DFT results

Compound	Symmetry	System	Method	Remark	Substitution energy E_sub [eV]
SnGe4	Cm	Al_Sn (site 1 of 2), 1 in 6	DFT-PBEsol	-	0.1
Cu2BaO4	I4_1/a	S_O, 1 in 16	DFT-PBEsol	-	1.8
spinel GeCu2O4	I4_1/amd	Se_O, 1 in 16	DFT-HSE06	doubtful: it includes the strain energy of another functional's geometry	3.6
Hf3N2O3	Cm	Se_N (site 1 of 4), 1 in 8	vdW-DF2	doubtful: it includes the strain energy of another functional's geometry	4.2
Cu3Sr2O5	Cmmm	Lu_Sr, 1 in 8	DFT-PBEsol	-	-1.8
Ge2N2O	Cm	Ta_Ge, 1 in 12	DFT-HSE06	doubtful: it includes the strain energy of another functional's geometry	-0.7
AgInGeS4	I-4	P substituting for S, 1 in 20	r2SCAN+D3(BJ)-ATM	doubtful: it includes the strain energy of another functional's geometry	1.9
stibnite Sb2S3	-	Ge_S (2-fold site), 1 in 24	rVV10	-	1.7
Si7C4Ge3	P1	B_C (site 1 of 4), 1 in 8	BEEF-vdW	doubtful: it includes the strain energy of another functional's geometry	-0.5
Sr2NiCuSb2	P-6m2	Al substituting for Ni, 1 in 4	DFT-PBEsol	-	0.0
Zn7BeTe8	Amm2	Al_Zn (site 1 of 4), 1 in 14	MS-PBEl	doubtful: it includes the strain energy of another functional's geometry	1.2
cinnabar-type HgSe	P3221	Mo substituting for Hg, 1 in 12	DFT-HSE06	doubtful: it includes the strain energy of another functional's geometry	1.4
Bi8Pd3Pt	R-3	Cd_Bi (next to 1 Bi and 3 Pd), 1 in 16	DFT-HSE06	-	0.4
Ca4SrO5	C2/m	P_O (next to 4 Ca and 2 Sr), 1 in 15	SevenNet-0 (machine-learned potential)	-	6.5
4H-SiC	-	Au_Si (site 2 of 2), 1 in 16	SG4	-	5.9
Zn5S3Te2	R3m	Cl_S (site 3 of 3), 1 in 12	DFT-HSE06	-	1.6
Ga4SrO7	C2/c	Ca_Ga (site 2 of 2), 1 in 8	MACE-MPA-0+D3(BJ) (machine-learned potential)	-	-0.1
Zn7AuY2	C222	In_Zn (site 2 of 5), 1 in 21	SG4	doubtful: it includes the strain energy of another functional's geometry	-0.1
Ag2GeSTe2	Cm	Zn substituting for Ag, 1 in 12	DFT-HSE06	-	-0.4
In3AgP2Te2	P-4m2	Ge_P, 1 in 8	DFT-HSE06	-	1.3
Ga3Al2P3Sb2	R3m	Se substituting for Sb (next to 4 Ga), 1 in 8	MS-PBEl	doubtful: it includes the strain energy of another functional's geometry	-0.1
Al4B2As3Sb3	Cm	Ge_Sb (site 2 of 3), 1 in 9	PET-MAD-S 1.6 (machine-learned potential)	-	0.4
wolframite-type TaScO4	P2/c	Mn_Ta, 1 in 8	vdW-DF-C09	doubtful: it includes the strain energy of another functional's geometry	6.2
H-phase AlTi2C	-	F_C, 1 in 8	PET-MAD-S 1.6 (machine-learned potential)	-	-1.2
TaMo2B2	P4/mbm	Al substituting for B, 1 in 12	DFT-r2SCAN	-	1.8
trigonal GeSb4Te7	-	Y_Sb (site 1 of 2), 1 in 12	DFT (LDA)	doubtful: it includes the strain energy of another functional's geometry	-2.8
Ga5In2Sb7	I-4m2	Zn_Ga (site 1 of 3), 1 in 10	DFT-r2SCAN	-	0.5
Y5LaN6	C2/m	Sc_Y (site 2 of 3), 1 in 20	DFT-PBEsol	-	0.2
AlIn2PSb2	I-4m2	Pb_Al, 1 in 5	DFT-PBEsol	doubtful	1.0
AlTa3B8	P6/mmm	Ti_Ta (site 1 of 2), 1 in 12	DFT-PBEsol	-	-1.6
stannite-type SnZnCu2Se4	-	Sc_Sn, 1 in 4	r2SCAN+D3(BJ)-ATM	-	-2.8
Ga9Ag2Mg3	C2/m	In_Ag, 1 in 4	DFT-r2SCAN	-	0.8